According to DFT-r2SCAN, GeMg₄Si (R3̄m) has an elastic shear modulus of 50.4 GPa, an E of 117 GPa, a Poisson's ratio of 0.16, a calculated density of 2.57 g/cc, a bulk modulus B of 57.0 GPa and an AU of 0.00.
According to r2SCAN+rVV10, CrPt₂S₆ (C2/m) has an elastic shear modulus of 17.6 GPa, an E of 47.6 GPa, a Poisson's ratio of 0.35, a calculated density of 6.19 g/cc, a bulk modulus B of 47.2 GPa and an AU of 7.1.
At the DFT-r2SCAN level, AlY₃Zn (Cmcm) shows an elastic shear modulus of 38.1 GPa, an E of 93.8 GPa, a Poisson's ratio of 0.23, a calculated density of 4.70 g/cc, a bulk modulus B of 57.9 GPa and an AU of 1.1.
According to DFT-r2SCAN, BaF₈Sc₂ (C2/m) has an elastic shear modulus of 41.3 GPa, an E of 110 GPa, a Poisson's ratio of 0.33, a calculated density of 4.65 g/cc, a bulk modulus B of 108 GPa and an AU of 2.6.
At the DFT-r2SCAN level, FeSe₄V₂ (Cm) shows an elastic shear modulus of 44.0 GPa, an E of 109 GPa, a Poisson's ratio of 0.23, a calculated density of 5.85 g/cc, a bulk modulus B of 67.4 GPa and an AU of 0.11.
At the r2SCAN+rVV10 level, H₇NO₈P₂Zn (P2₁/c) shows an elastic shear modulus of 15.7 GPa, an E of 40.4 GPa, a Poisson's ratio of 0.28, a calculated density of 2.51 g/cc, a bulk modulus B of 28.3 GPa and an AU of 1.7.
At the DFT-r2SCAN level, YBCO6.5 (Fmmm) shows an elastic shear modulus of 51.8 GPa, an E of 134 GPa, a Poisson's ratio of 0.29, a calculated density of 6.21 g/cc, a bulk modulus B of 101 GPa and an AU of 1.0.
At the DFT-r2SCAN level, In₂ScY₂ (P4/mbm) shows an elastic shear modulus of 45.2 GPa, an E of 110 GPa, a Poisson's ratio of 0.21, a calculated density of 5.48 g/cc, a bulk modulus B of 63.4 GPa and an AU of 0.49.
At the DFT-r2SCAN level, LiScPdSn (F-43m) shows an elastic shear modulus of 55.6 GPa, an E of 141 GPa, a Poisson's ratio of 0.26, a calculated density of 6.72 g/cc, a bulk modulus B of 99.5 GPa and an AU of 1.4.
According to DFT-r2SCAN, N₂SnSr₂ (Cmce) has an elastic shear modulus of 42.9 GPa, an E of 105 GPa, a Poisson's ratio of 0.23, a calculated density of 5.30 g/cc, a bulk modulus B of 65.0 GPa and an AU of 0.03.
According to DFT-r2SCAN, Au₄Sc₅Ti (P4/mmm) has an elastic shear modulus of 33.5 GPa, an E of 90.5 GPa, a Poisson's ratio of 0.35, a calculated density of 8.91 g/cc, a bulk modulus B of 101 GPa and an AU of 2.3.
At the DFT-r2SCAN level, CIrMgRh₂ (P4/mmm) shows an elastic shear modulus of 109 GPa, an E of 284 GPa, a Poisson's ratio of 0.30, a calculated density of 10.9 g/cc, a bulk modulus B of 230 GPa and an AU of 0.44.
According to DFT-r2SCAN, AlCuHg₂S₄ (I4̄) has an elastic shear modulus of 23.9 GPa, an E of 64.4 GPa, a Poisson's ratio of 0.35, a calculated density of 5.90 g/cc, a bulk modulus B of 71.0 GPa and an AU of 0.95.
According to DFT-r2SCAN, Al₆Ir₅ (Immm) has an elastic shear modulus of 114 GPa, an E of 291 GPa, a Poisson's ratio of 0.27, a calculated density of 11.9 g/cc, a bulk modulus B of 215 GPa and an AU of 0.10.
According to r2SCAN+U, As₂O₁₀SrV₂ (P2₁2₁2₁) has an elastic shear modulus of 48.2 GPa, an E of 122 GPa, a Poisson's ratio of 0.26, a calculated density of 4.23 g/cc, a bulk modulus B of 86.4 GPa and an AU of 0.41.
According to DFT-r2SCAN, IrSiS (P21/c) has an elastic shear modulus of 103 GPa, an E of 256 GPa, a Poisson's ratio of 0.25, a calculated density of 8.76 g/cc, a bulk modulus B of 168 GPa and an AU of 0.33.
At the DFT-r2SCAN level, InO₈RbW₂ (P3̄m1) shows an elastic shear modulus of 18.3 GPa, an E of 46.2 GPa, a Poisson's ratio of 0.26, a calculated density of 5.10 g/cc, a bulk modulus B of 26.5 GPa and an AU of 1.2.
At the DFT-r2SCAN level, AgLaPt₄ (F4̄3m) shows an elastic shear modulus of 66.1 GPa, an E of 175 GPa, a Poisson's ratio of 0.33, a calculated density of 15.3 g/cc, a bulk modulus B of 170 GPa and an AU of 0.16.
At the DFT-r2SCAN level, Al₂MgY (P4/mmm) shows an elastic shear modulus of 59.5 GPa, an E of 138 GPa, a Poisson's ratio of 0.16, a calculated density of 3.33 g/cc, a bulk modulus B of 66.9 GPa and an AU of 0.14.
According to r2SCAN+rVV10, AgHg₂InTe₄ (I4̄2m) has an elastic shear modulus of 13.4 GPa, an E of 36.4 GPa, a Poisson's ratio of 0.36, a calculated density of 6.91 g/cc, a bulk modulus B of 43.8 GPa and an AU of 1.2.
According to DFT-r2SCAN, MoZn₄Zr₅ (P4/mmm) has an elastic shear modulus of 46.4 GPa, an E of 123 GPa, a Poisson's ratio of 0.33, a calculated density of 7.29 g/cc, a bulk modulus B of 117 GPa and an AU of 0.41.
At the DFT-r2SCAN level, DyK₃O₇Si₂ (P6₃/mcm) shows an elastic shear modulus of 51.0 GPa, an E of 130 GPa, a Poisson's ratio of 0.28, a calculated density of 3.70 g/cc, a bulk modulus B of 97.1 GPa and an AU of 0.02.
At the DFT-r2SCAN level, La₂Rh₇ (R3̄m) shows an elastic shear modulus of 56.2 GPa, an E of 151 GPa, a Poisson's ratio of 0.35, a calculated density of 10.3 g/cc, a bulk modulus B of 165 GPa and an AU of 0.37.
At the DFT-r2SCAN level, C₅Ta₂Zr₄ (C2/m) shows an elastic shear modulus of 157 GPa, an E of 381 GPa, a Poisson's ratio of 0.21, a calculated density of 8.83 g/cc, a bulk modulus B of 221 GPa and an AU of 0.11.
According to DFT-r2SCAN, Ag₃Al₂Zr₂ (Cmmm) has an elastic shear modulus of 41.8 GPa, an E of 111 GPa, a Poisson's ratio of 0.32, a calculated density of 7.21 g/cc, a bulk modulus B of 103 GPa and an AU of 1.9.
According to r2SCAN+U, La4MgTi3O12 (P-1) has an elastic shear modulus of 79.1 GPa, an E of 204 GPa, a Poisson's ratio of 0.29, a calculated density of 6.11 g/cc, a bulk modulus B of 159 GPa and an AU of 0.26.
At the DFT-r2SCAN level, VMoNi4 (C2/m) shows an elastic shear modulus of 101 GPa, an E of 267 GPa, a Poisson's ratio of 0.32, a calculated density of 9.14 g/cc, a bulk modulus B of 245 GPa and an AU of 1.4.
At the r2SCAN+U level, GaNi₂O₇Sr₂Y (Ima2) shows an elastic shear modulus of 55.1 GPa, an E of 143 GPa, a Poisson's ratio of 0.30, a calculated density of 5.51 g/cc, a bulk modulus B of 116 GPa and an AU of 0.60.
At the r2SCAN+rVV10 level, Ca₂Co (C2/m) shows an elastic shear modulus of 12.2 GPa, an E of 30.4 GPa, a Poisson's ratio of 0.25, a calculated density of 2.58 g/cc, a bulk modulus B of 18.9 GPa and an AU of 1.9.
At the r2SCAN+rVV10 level, GaK₃S₃ (P2₁/c) shows an elastic shear modulus of 8.5 GPa, an E of 22.7 GPa, a Poisson's ratio of 0.34, a calculated density of 2.48 g/cc, a bulk modulus B of 22.5 GPa and an AU of 2.6.
According to DFT-r2SCAN, Co₂Mn₃S₈ (C2/m) has an elastic shear modulus of 34.1 GPa, an E of 85.0 GPa, a Poisson's ratio of 0.25, a calculated density of 3.90 g/cc, a bulk modulus B of 49.3 GPa and an AU of 2.0.
According to DFT-r2SCAN, delafossite copper tantalum nitride (R3̄m) has an elastic shear modulus of 67.1 GPa, an E of 183 GPa, a Poisson's ratio of 0.36, a calculated density of 9.15 g/cc, a bulk modulus B of 217 GPa and an AU of 8.7.